* YIn6 in P4/nbm, tetragonal, (101) face, film 7.7 angstroms in thickness: r²SCAN density of electronic states g(E) within roughly 0.2 eV on either side of the Fermi level 0.478 states/eV per atom
* Pt2ZnGa2, (100) film, about 14 Å thick (on the ordered crystal's own axes), with Al for the outermost Ga: HISS density of electronic states g(E) within roughly 0.2 eV on either side of the Fermi level 0.234 states/eV per atom
* Hf4C2SbAs in P-6m2, (11-20) surface, 8.4 Å film: GGA-PBEsol density of electronic states g(E) within roughly 0.2 eV on either side of the Fermi level 0.363 states/eV per atom
* RuIr2Co in P4/mmm, tetragonal, (110) face, film 5.7 angstroms in thickness: GGA-PBEsol density of electronic states g(E) within roughly 0.2 eV on either side of the Fermi level 1.447 states/eV per atom, maximum local spin moment 1.365 μB
* Mg4ZnIn5 in P4/mmm, tetragonal: HISS density of electronic states g(E) within roughly 0.2 eV on either side of the Fermi level 0.302 states/eV per atom
* TiCoP in Pnma, orthorhombic, (001) face, film 10.2 angstroms in thickness: GGA-PBEsol density of electronic states g(E) within roughly 0.2 eV on either side of the Fermi level 0.794 states/eV per atom
* HfCoAl2, (001)-oriented film, slab thickness of about 13 Å, surface indexed in the ordered cell: HISS density of electronic states g(E) within roughly 0.2 eV on either side of the Fermi level 0.193 states/eV per atom
* NiAu4Cu5 in P4/mmm, tetragonal, (110) face, film 7.9 angstroms in thickness: HSE06 density of electronic states g(E) within roughly 0.2 eV on either side of the Fermi level 0.237 states/eV per atom
* SrNiCu2Ga4 in R-3m, rhombohedral: HSE06 density of electronic states g(E) within roughly 0.2 eV on either side of the Fermi level 0.281 states/eV per atom
* TaWMo2 in P4/mmm: GGA-PBEsol density of electronic states g(E) within roughly 0.2 eV on either side of the Fermi level 0.468 states/eV per atom, Fermi velocity averaged over the Fermi surface 7.164 10⁵ m/s, GH 124.5 GPa, Hill Young's modulus EH 324.6 GPa, elastic stiffness c11 482.8 GPa, elastic stiffness c12 172.1 GPa
* IrAl2 in P-62m, hexagonal: r²SCAN+SOC density of electronic states g(E) within roughly 0.2 eV on either side of the Fermi level 0.229 states/eV per atom
* AuGa, (10-10) film, about 10 Å thick: r²SCAN density of electronic states g(E) within roughly 0.2 eV on either side of the Fermi level 0.418 states/eV per atom
* Sc2Ni6Si in C2/m: r²SCAN density of electronic states g(E) within roughly 0.2 eV on either side of the Fermi level 0.536 states/eV per atom
* Ti4MoC4 in I4/m, tetragonal: GGA-PBEsol density of electronic states g(E) within roughly 0.2 eV on either side of the Fermi level 0.454 states/eV per atom
* AuSn2Sb in R-3m, rhombohedral, (10-10) face, film 6.1 angstroms in thickness: HSE06 density of electronic states g(E) within roughly 0.2 eV on either side of the Fermi level 0.303 states/eV per atom
* YGaI in P-3m1, trigonal: LDA density of electronic states g(E) within roughly 0.2 eV on either side of the Fermi level 0.244 states/eV per atom